First-principles data

[DFT-r2SCAN] Si vacancy on the Si-terminated (101) surface of C11b MoSi₂, unreconstructed, termination with the lowest surface energy (remark: not checked against measurements; this ideal face wouldn't be stable in equilibrium; may not be converged with the cell's size): effective formation energy with chemical potentials set by the stoichiometric bulk crystal at 300 °C = 1.68 eV
[RPBE//rev-vdW-DF2] the reaction Ru(C6H6)(chd)* + O* → Ru(cyclo[CH2CHCHCHCHCH])(C6H6)* + OH* on Ru(10-11), chd: 1,3-cyclohexadiene (remark: this method puts whole depositions too far uphill; an adsorbate's ring lies on the surface, and has nearly left its metal): reaction energy relative to isolated adsorbed species, without coadsorbate interactions = -1.55 eV
[rev-vdW-DF2] the reaction cyclo[CCCCCHCH]* → CCCHCHCC* on Si/Ti-terminated Ti5Si3(0001) (remark: the program warned about an electronic state): r‡(C–C), breaking bond = 2.54 Å, ν_imag of the transition state (magnitude, slab frozen) = 69 1/cm, net adsorbate charge at the transition state from Bader analysis = -2.53 e, zero-point energy correction to the forward activation energy = -0.07 eV
[DFT-PBEsol] hydroxylated α-cristobalite SiO₂(101) (single silanols, 4.9 OH/nm²), band of the O-H stretch of hydrogen-bonded OH bonded to Ge (mixed with the O-H stretch of hydrogen-bonded OH bonded to Si; the lower in wavenumber of 2 such; one mode per cell) at the reacting site before the step Ge-O-H* + HfCl4 → Ge-O-HfCl3* + HCl (earlier: GeCl4 binds at O-H and loses Cl as HCl, then H2O replaces the grafted group's Cl with OH, releasing HCl (three times)), 1.6 nm² supercell (remark: such values missed their lab check in r2SCAN+rVV10): band position (harmonic approximation) = 3005 1/cm
[PBEsol on HSE06 geometries] hafnium zirconate in #7, gallium–aluminum defect pair (Ga(Hf)–Al(Hf)), polar orthorhombic phase, Hf and Zr in alternate (001) planes, charge -1, spin 1/2, about C1 symmetry, nucleus: Zr with 7 O at 2.02 to 2.31 Å, 2.22 Å from the atom with the most spin (remark: this charge is never the stable one; the isotropic part is numerically unsure by about 3 MHz; the isotropic part lacks core polarization): a_iso(⁹¹Zr) = 4.55 MHz
[DFT-PBEsol] Si(110) with adsorbed H covering the rest of the surface, band of the bend of GeH bonded to Ge and two Si (2 modes per cell) at the reacting site after the step PH3(g) → PH2* + H* (at two bonded surface atoms (bare Ge and bare Ge)), 1.3 nm² supercell (remark: not checked against measurements; the product may have lower forms): IR intensity per cell with the field normal to the surface = 0.9 km/mol
[DFT-r2SCAN] amorphous oxide of In and Ga in the atomic ratio 1:2, O atom (bonded to 3 Ga at 1.84 to 1.90 Å), quenched structure 5, no defects (remark: such values missed their lab check; a learned potential made the glass): electric quadrupole coupling constant C_Q of the O-17 nucleus = 6.81 MHz, EFG asymmetry parameter η = 0.41
[DD-r2SCAN] monoclinic hafnium dioxide in #14, vacancy–niobium defect pair (V(O)–Nb(Hf)), minimum-energy configuration at every charge state (remark: not checked against measurements): relaxation volume at charge -1, Fermi level at the top of the valence band = 1.4 Å^3, ΔV_rel (q = -1, E_F = E_C) = 0.2 Å^3
[DD-PBE0 on HSE06 geometries] antiferrodistortive strontium titanium oxide, titanium-site technetium, charge -1, spin 1, about C2h symmetry, nucleus: O with 1 Ti at 1.86 Å, 1 Tc at 2.02 Å and 4 Sr at 2.75 to 2.80 Å, 2.02 Å from the atom with the most spin, mean of 2 alike (remark: some of the distortion may be the host's own): isotropic ¹⁷O hyperfine constant A_iso = 0.69 MHz, anisotropic part b of the ¹⁷O hyperfine interaction (A∥ = a_iso + 2b) = 2.04 MHz, eQV_zz/h at the ¹⁷O nucleus = -2.02 MHz, site spin magnetisation (Voronoi-cell integration) = 0.053 electrons
[DFT-HSE06] O vacancy complexed with added hydrogen near the interface of a HfO₂ film with its Si(001) substrate, d = 2.7 Å from interface 1 (upper Si(001)/a-HfO₂ interface) into amorphous HfO₂ (remark: one site in one model; a nearby site is lower; a lower state of another sort isn't counted; a lower structure may be missing; not checked against measurements): passivation reaction energy referenced to molecular H₂ (E_F at Si mid-gap, negative = exothermic) = -0.27 eV
[PBEsol on HSE06 geometries] wurtzite aluminium nitride in #186, vacancy–gallium defect pair (V(N)–Ga(Al)), charge 0, spin 1/2, about C1 symmetry, nucleus: Al with 3 N at 1.89 to 1.91 Å, 2.96 Å from the atom with the most spin: ²⁷Al nuclear quadrupole coupling constant (NQCC) = 9.96 MHz, site spin magnetisation (Voronoi-cell integration) = 0.086 electrons
[HSE06 on r2SCAN geometries] a-InGaZnO₄, O atom (of a hydroxyl; neighbours Zn at 2.03 Å (which has 4 O), Zn at 2.07 Å (5 O), In at 2.35 Å (6 O); H at 0.970 Å; 0.97 Å from the defect) at interstitial H (charge +1; as a hydroxyl; nearest metals In at 2.5 Å, Zn at 2.5 Å, Zn at 2.5 Å, Ga at 2.8 Å and Zn at 3.1 Å) (remark: such values missed their lab check; a learned potential made the glass): electric quadrupole coupling constant C_Q of the O-17 nucleus = -5.98 MHz, EFG asymmetry parameter η = 0.31